DFT results

| Formula | Space group | System | Method | Result |
|---|---|---|---|---|
| ScWN3 | R3c | holes | HSE06 + SOC | thermoelectric power (TEP) at 900 K with doping of 1e+18 per cubic centimetre 868 μV/K; thermoelectric power (TEP) at 900 K with doping of 1e+19 per cubic centimetre 670 μV/K; thermoelectric power (TEP) at 900 K with doping of 1e+20 per cubic centimetre 472 μV/K; thermoelectric power (TEP) at 900 K with doping of 1e+21 per cubic centimetre 273 μV/K |
| Dy2Zn(SO4)2(TeO3)2 | P-1 | - | HSE06 hybrid DFT | ε∞ 3.16; index of refraction (n) 1.78; linear birefringence 0.095; sub-bandgap reflectance 0.079; electronic polarizability αe 28.5 Å³ per formula unit |
| tetragonal Cu2GaInSe4 | #82 | - | HSE06 + SOC | 600 K conductivity-to-relaxation-time ratio (undoped) 0.00019 ×10¹⁸ per Ω m s; 900 K conductivity-to-relaxation-time ratio (undoped) 0.010 ×10¹⁸ per Ω m s |
| V3S | P42/nbc | - | r2SCAN meta-GGA | rms thermal displacement of V atoms parallel to c at 298 K 0.063 Å; root-mean-square displacement of vanadium perpendicular to the c axis at 298 K 0.065 Å; rms thermal displacement of S atoms parallel to c at 298 K 0.063 Å; root-mean-square displacement of sulfur perpendicular to the c axis at 298 K 0.070 Å |